First-principles data

With r2SCAN+rVV10//rev-vdW-DF2, we obtain for loss of one Cl atom from adsorbed MoCl$_2$ to the surface, forming MoCl* and Cl*, on Si-terminated Mo$_3$Si(110) (remark: the same calculation in rev-vdW-DF2 missed its lab check) a transition-state energy relative to the adsorbed reactant of 0.43 eV.